Crystal; Case; Theory; Remark; Anharmonic wavenumber estimated from a Morse potential [cm⁻¹]
β-Si3N4(0001) covered with NH2 (6.0 nm⁻²) and NH (6.0 nm⁻²); band of the N-H stretch of weakly hydrogen-bonded NH bonded to Hf and Si (one mode per cell) at the reacting site after the step N-Hf(NH2)(NMe2)2* + NH3 → N-Hf(NH2)2(NMe2)* + HNMe2 (earlier: Hf(NMe2)4 binds at N-H and loses NMe2 as HNMe2, then NH3 replaces the grafted group's NMe2 with NH2, releasing HNMe2), slab model with a cell area of 1.5 nm²; r2SCAN+rVV10; "such values missed their lab check in r2SCAN+rVV10; the product may have lower forms; rough for a hydrogen-bonded group"; 3382